DFT results

Formula, Theory, Remark, Reaction enthalpy at 298 K [kJ/mol], Gibbs energy of reaction at 100 °C and 1 bar [kJ/mol], Gibbs energy of reaction at 200 °C and 1 bar [kJ/mol], Gibbs energy of reaction at 300 °C and 1 bar [kJ/mol], Gibbs energy of reaction at 400 °C and 1 bar [kJ/mol]
protonolysis reaction MoOCl4(g) + HBr(g) → MoOBrCl3(g) + HCl(g), ωB97M-V//ωB97X-D3(BJ), this method missed its lab check on transition metals' reaction enthalpies, -2.7, -6.7, -7.6, -8.6, -9.6